Simulation summary

Ni₃InGe₂ in P6/mmm, compare: mixture / PBEsol against the same mixture relaxed again / energy in PBEsol above the mixture of its competing phases: -6 meV per atom
Ga₃O₄ in C2/m, compare: mixture / PBEsol against the same mixture / energy in PBEsol above the mixture of its competing phases: 11 meV per atom
LiMg₃Ti₂B₁₂ in P6mm, compare: mixture / PBEsol against the same mixture relaxed again / energy in PBEsol above the mixture of its competing phases: 49 meV per atom
Ni₂InGa in Pmm2, compare: mixture / PBEsol against the same mixture relaxed again / energy in PBEsol above the mixture of its competing phases: 57 meV per atom